We ran DFT (r2SCAN) on Hf incorporated on the Y sublattice (next to 5 P and 1 Se) in Y<sub>4</sub>P<sub>3</sub>Se (I4/mmm, #139) (1 in 16) and found that its lattice parameter a is 5.661 Å, its lattice constant c is 11.35 Å, its mean dopant-site bond length (CN = 6) is 2.744 Å and its per-atom volume change ΔV/V<sub>0</sub> is -1.541 %.